Formula & Space group & Method & Result \\
\hline
TiNi₅Al₄ & P4/mmm & r2SCAN & MFA critical temperature Tc 249 K; Curie–Weiss temperature 249 K; total magnon bandwidth W_mag 269 meV \\
ScFeCoB2 & I-4m2 & r2SCAN & MFA critical temperature Tc 595 K; Curie–Weiss temperature 528 K \\
KTP-type KVO(PO₄) & - & r²SCAN+U & MFA critical temperature Tc 52 K; Curie–Weiss temperature 52 K; total magnon bandwidth W_mag 53 meV \\
Sr2AgFe2N3 & C2/c & r2SCAN & MFA critical temperature Tc 1630 K; Curie–Weiss temperature -1660 K; total magnon bandwidth W_mag 289 meV; maximum magnon velocity 110 km/s \\
ScV₂O₆ & Cm & r²SCAN+U & MFA critical temperature Tc 80 K; Curie–Weiss temperature -76 K; total magnon bandwidth W_mag 42 meV; maximum magnon velocity 22 km/s \\
Y₃Co₂In₃ & C2/m & r2SCAN & MFA critical temperature Tc 1040 K; Curie–Weiss temperature 978 K; total magnon bandwidth W_mag 923 meV \\
Ra₂Cu(PO₄)₂ & C2/m & r²SCAN+U & MFA critical temperature Tc 37 K; Curie–Weiss temperature -38 K; total magnon bandwidth W_mag 19 meV; maximum magnon velocity 15 km/s \\
Li₂Cu₂TeO₆ & C2/m & r²SCAN+U & MFA critical temperature Tc 56 K; Curie–Weiss temperature -20 K; total magnon bandwidth W_mag 37 meV; maximum magnon velocity 15 km/s; min. magnon speed 0.21 km/s \\